crystal; space group; case; functional; lowest Γ-point phonon frequency excluding acoustic modes (imaginary reported as negative) [1/cm]
HgZnTe2; P3m1; +1.5% uniaxial strain along [0001]; DFT (PBEsol); 24.03
Heusler LiIrGa2; -; -; DFT (PBEsol); 149.1
TiSiC2; P63mc; -2% biaxial strain in the (0001) plane; DFT (PBEsol); 85.68
ZrSi3Ge4; Pm; -; PET-MAD-S 1.6 (machine-learned potential); 42.74
α-SnO; P4/nmm; -1.5% biaxial strain in the (001) plane; PBE+D3(BJ); 114.0
HfSe2; -; two-dimensional structure; DFT (PBE); 89.96
Ta2WRu; P4/mmm; -1.5% uniaxial strain along [110]; DFT (PBEsol); 95.40
hexagonal La2O3; -; -3% biaxial strain in the (0001) plane; PBE+D3(BJ); 104.2